| compound | space group | method | result |
|---|---|---|---|
| YVO3 | No. 15 | r2SCAN+U | rms displacement of Y along the a axis at 298 K 0.072 Å; b-axis RMS displacement of Y at 298 K 0.072 Å; rms thermal displacement of Y atoms parallel to c at 298 K 0.072 Å; rms displacement of V along the a axis at 298 K 0.060 Å; b-axis RMS displacement of V at 298 K 0.058 Å; rms thermal displacement of V atoms parallel to c at 298 K 0.060 Å |
| CuGeS3 | No. 11 | r2SCAN+rVV10 | rms displacement of S along the a axis at 298 K 0.116 Å; b-axis RMS displacement of S at 298 K 0.103 Å; rms thermal displacement of S atoms parallel to c at 298 K 0.144 Å |
| UO2(O2)·4H2O | No. 15 | r2SCAN+rVV10 | rms displacement of H along the a axis at 298 K 0.170 Å; b-axis RMS displacement of H at 298 K 0.215 Å; rms thermal displacement of H atoms parallel to c at 298 K 0.182 Å |
| Mg15Si | P-6m2 | DFT-r2SCAN | rms thermal displacement of Mg atoms parallel to c at 298 K 0.121 Å; rms displacement of Mg perpendicular to c at 298 K 0.122 Å; rms thermal displacement of Si atoms parallel to c at 298 K 0.155 Å; rms displacement of Si perpendicular to c at 298 K 0.144 Å |